Computed values

Formula & Space group & Functional & Elastic Debye temperature [K] \\
\hline
Li2AlBS4 & I-4 & PBEsol & 450.1 \\
rhombohedral barium silver antimonide Ba2AgSb & No. 160 & LDA & 135.7 \\
rhombohedral magnesium zinc sulfide Mg4ZnS5 & No. 160 & PBEsol & 342.7 \\
hexagonal potassium silver telluride KAgTe & No. 187 & LDA & 192.4 \\